Computed values

According to SevenNet-l3i5 (machine-learned potential), a neutral vacant niobium site (11-fold site) in Ga2Nb5Sb in I4/mcm (32 atoms per supercell, pure elements as reference) has a formation enthalpy of 1.83 eV.
At the HSE level, neutral antisite cobalt on the tantalum sublattice in Al4Co2TaTi in Pmm2 (32 atoms per supercell, pure elements as reference) (remark: doubtful: it includes the strain energy of another functional's geometry) shows a formation enthalpy of 0.64 eV.
According to mBEEF, neutral antisite cobalt on the ruthenium sublattice in CoRuMnSi in F-43m (32 atoms per supercell, pure elements as reference) (remark: doubtful: it includes the strain energy of another functional's geometry) has a formation enthalpy of -0.08 eV.
According to MACE-MPA-0 (machine-learned potential), a neutral vacant thallium site in PdTl2Br4 in P4/mmm (28 atoms per supercell, pure elements as reference) has a formation enthalpy of 1.60 eV.
At the DFT-LDA level, a neutral Ru-on-Mo antisite in MoRu4Al3 in I4/mmm (32-atom cell, from the pure elements) (remark: doubtful: it includes the strain energy of another functional's geometry) shows a formation enthalpy of 1.53 eV.
According to HSE, a neutral native platinum interstitial in GaPt6Ba2Ge in R-3m (30 atoms per supercell, pure elements as reference) (remark: doubtful: it includes the strain energy of another functional's geometry) has a formation enthalpy of 1.17 eV.
According to GGA-PBEsol, a neutral Se vacancy (site 3 of 3) in WSn3S4Se4 in Cm (24-atom cell, from the pure elements) has a formation enthalpy of 1.19 eV.
According to SevenNet-l3i5 (machine-learned potential), a neutral vacant hydrogen site in CuKH2 in I-42d (32 atoms per supercell, pure elements as reference) has a formation enthalpy of 0.47 eV.